titanium cobalt zinc antimonide (TiCoZnSb2) in Aem2, no. 39 by r2SCAN+rVV10 -> atomic volume 19.9 Å3/atom